Simulation summary

Au3VS3Te [R3m] was studied in r2SCAN, where its formation enthalpy equals -0.3 eV per atom.
Within r2SCAN+rVV10, Bi3AsTe6 [R3m, No. 160] is found to have a formation enthalpy of -0.2 eV per atom.
ZnAsP [R3m] was studied in PET-OMAD-S (machine-learned potential), where its formation enthalpy equals 0.1 eV per atom.
TiGe [Cmmm, No. 65] was studied in SCAN+rVV10, where its formation enthalpy equals -0.6 eV per atom.